Calculated properties

At the GGA-PBE level, Cu₂CrO₄ (I4₁/amd) shows a net magnetization of 0.00 Bohr magnetons per atom.
According to GGA-PBE, CeRh₂B₂C (I4/mmm) has a net magnetization of 0.03 Bohr magnetons per atom.
According to PBE+U, Co2As2O7 (P-31m) has a theoretical smallest valence-to-conduction band separation at the same k-point of 1.86 eV.
At the r2SCAN+U level, NiSO₄ (Cmcm) shows a calculated density of 4.00 g/cm^3. Measurements on NiSO4 (Cmcm) find a density of 4.01 g/cm³ (orthorhombic (I), X-ray density, X-ray diffraction).
At the HSE level, half-Heusler ScRhTe shows a theoretical smallest valence-to-conduction band separation at the same k-point of 1.00 eV.
According to r²SCAN, CeRh2B2 (Fddd) has a mean atomic volume of 14.8 A^3/atom.
At the r2SCAN+U+rVV10 level, RbMnWBr₆ (P6̄m2) shows a calculated density of 4.32 g/cm^3 and an energy relative to the most stable decomposition products of 38 meV per atom.
According to r²SCAN, Na₃MgNi₄O₈ (P2/m) has a calculated density of 4.95 g/cm^3, an energy relative to the most stable decomposition products of 22 meV per atom and an E_coh of 4.44 eV per atom.